DFT results

Calculations on a substitutional F impurity at the O site paired with a substitutional Si impurity at the Hf site in baddeleyite-type HfO2 (charge 0, spin 1/2, on the O site with 3 Hf at a mean 2.08 Å, about C1 symmetry, nucleus: F with 2 Hf at 2.07 to 2.19 Å, part of the defect, 2.54 Å from the atom with the most spin) with r²SCAN on HSE06 geometries yield a net spin on the atom (in its Voronoi cell) of 0.046 electrons.

Calculations on interstitial Si in 4H-CSi (4H polytype, charge +1, spin 1/2, about C1 symmetry, nucleus: Si with 4 C at 1.82 to 2.02 Å and 1 Si at 2.36 Å, with the most spin) with r²SCAN on HSE06 geometries (remark: this charge is never the stable one; probably depends on the cell's size; sensitive to the k-mesh) yield a net spin on the atom (in its Voronoi cell) of 0.069 electrons.